{"compound": "a-InGaZnO4", "system": "In atom (with a share of the trapped electrons; neighbours O at 2.04, 2.19 and 2.22 Å; nearest metal Ga at 2.63 Å; 2.53 Å from the defect) at an O vacancy holding one H (charge -1; as H on metal; the missing O was bonded to 1 In and 3 Ga; nearest metals Ga at 2.0 Å, Ga at 2.2 Å, Ga at 2.5 Å, In at 2.5 Å and In at 2.9 Å)", "method": "r2SCAN ΔSCF", "remark": "not checked against measurements; a learned potential made the glass; metals trap two of the electrons, and in HSE06 such forms are almost never as stable as charge +1; without the cell's charged background, about 0.2 eV higher per unit of positive charge", "In 3d XPS binding energy shift vs. the mean over In atoms in the defect-free film [eV]": 0.14}
{"compound": "amorphous SiO2 with an OH coverage of 4.1 nm⁻²", "system": "etch step (*O)3SiF + HF(g) + H2O(g) → (*O)2SiF2 + *OH + H2O(g) (HF breaking the Si-O back bond, with H2O as the proton's relay), at a site where one Si atom starts bonded to F at 1.59, O at 1.60, O at 1.62, O at 1.63 Å, 1.45 nm² cell", "method": "transition-state theory on r2SCAN+rVV10", "remark": "this method missed its lab check on barriers; a higher saddle may lie on the way; one patch of a glass that a learned potential made; one site of one small amorphous model; the reference surface relaxed to a lower form; the surface is metastable, as it has a lower form", "lg(k/s⁻¹) at 25 °C, reactant already adsorbed": 1.4, "lg(k/s⁻¹) at 250 °C, reactant already adsorbed": 5.7, "lg(k/s⁻¹) at 600 °C, reactant already adsorbed": 7.9}